InGaZnO4 with an amorphous structure, O atom (bonded to 3 In; 3.67 Å from the defect) at an O vacancy holding two H (charge +2; as one H on metal and a hydroxyl; the missing O was bonded to 2 In, 1 Ga and 1 Zn; nearest metals Ga at 2.0 Å, In at 2.2 Å, Zn at 2.5 Å, In at 2.5 Å and Zn at 3.2 Å) | LAK on r2SCAN geometries (remark: such values missed their lab check; a learned potential made the glass) | ¹⁷O quadrupole coupling constant (C_Q) 4.99 MHz
gas-phase reaction Ti(C5Me5)(OMe)3 + HF → TiF(OMe)3 + C5Me5H | ωB97M-V//PBE0-D3(BJ) (remark: not checked against measurements) | enthalpy of reaction at 298 K -38.8 kJ mol⁻¹ | Gibbs free energy of reaction at 298 K and 1 bar -56 kJ mol⁻¹ | Gibbs free energy of reaction at 500 K and 1 bar -67 kJ mol⁻¹ | Gibbs free energy of reaction at 700 K and 1 bar -77 kJ mol⁻¹